Calculated properties

With r²SCAN+rVV10, we obtain for 6-atom aluminum cluster on an unsupported MoS2 monolayer with one out of 16 upper-layer S atoms missing (most favorable stacked or standing-up configuration) a closest Al···Al contact within the cluster of 2.54 Å, a shortest distance to a surface S atom of 2.35 Å, a Σq_Bader over the cluster atoms of 2.72 e, a total Hirshfeld spin moment of the cluster of 0.0 μ_B and an adhesion energy of the cluster to the support, without cluster relaxation energy (positive = attractive) of 5.56 eV. Calculations on e + NiCl2(C2H4) → C2H4 + NiCl2+ + 2e (dissociative ionization, gas phase) with PBE0-D3(BJ)//ωB97X-D3(BJ) (remark: not checked against measurements; a ground state's spin is unsure) yield a thermochemical threshold at 0 K of 11.89 eV. Calculations on the removal of one surface atom as CF4(g) on initially clean diamond(100)-(2×1) with symmetric dimers after adsorption of 23.7 F atoms per nm² (1.01 nm² slab cell) with RPBE//r²SCAN+rVV10 (remark: not checked against measurements; a rebuilt layer, which a real surface needn't reach; an upper bound; r2SCAN+rVV10's magnetism here may be an artefact) yield a lowest removal energy found among the sites, with any ligands supplied by the surface of 1.04 eV. Calculations on the band of the rock of SiH3 bonded to Si (mixed with the rock of SiH2 bonded to two Si; 2 modes per cell) at the reacting site before the step Si2H5* → SiH* + SiH4(g) (at two bonded surface atoms (Si-Si2H5 and Si-H)) on H-terminated Si(110) (apart from the reaction site) (1.3 nm² per periodic cell) with DFT (PBEsol) yield an intensity-weighted centroid of the harmonic frequencies of 477 cm⁻¹. Calculations on an Ag(110) substrate with a pseudomorphic Ni coating with RPBE (remark: the same calculation in r2SCAN+rVV10 missed its lab check on wetting) yield a film growth energy per atom for ML 1 with unstrained bulk metal as the reference (negative sign = wetting) of 1.19 eV, a Δγ for the first monolayer, bulk-metal reference of 1.51 J/m^2, an Eb per atom at 1 ML vs. free atoms (positive = bound) of 2.95 eV and a burial energy per atom of the first monolayer, below the substrate's top layer of -0.20 eV. With r²SCAN-D4//ωB97X-D3(BJ), we obtain for the gas-phase ion-pair formation e⁻ + Hdmap → (CH3)2NCH2CHCH3⁺ (rearranged) + OH⁻ + e⁻ (parent molecule: 1-dimethylamino-2-propanol) (remark: not checked against measurements) a thermochemical threshold at 0 K of 7.16 eV. Calculations on an O atom (bonded to C; one of 5 alike) of intact adsorbed Mo(CO)6 on clean amorphous InGaZnO4 (coverage 0.86 × 10¹⁴ cm⁻²) with PBEsol ΔSCF on r²SCAN+rVV10 geometries (remark: its lab check passed, but had no case like this; one small patch, and a learned potential made the glass) yield an O 1s binding energy (referenced to the vacuum level of the adsorbate-free surface, calibrated to one measured line) of 539.55 eV and an O 1s BE shift from the substrate signal of 3.47 eV. Calculations on a W interstitial (W(i)) in monoclinic HfO2 (charge +3, spin 1/2, about C1 symmetry, nucleus: W with 7 O at 2.03 to 2.28 Å and 1 Hf at 2.52 Å, part of the defect and with the most spin) with HSE06 hybrid DFT (remark: transition-metal guests' couplings missed their lab check; much of the isotropic part may be the PAW potential's error; the PAW potential made test molecules' isotropic parts too large; the orbital term is left out, and may be large; the isotropic part lacks core polarization; in a test radical the isotropic part was over 25% off the all-electron value) yield a ¹⁸³W isotropic hyperfine coupling constant of -33.2 MHz.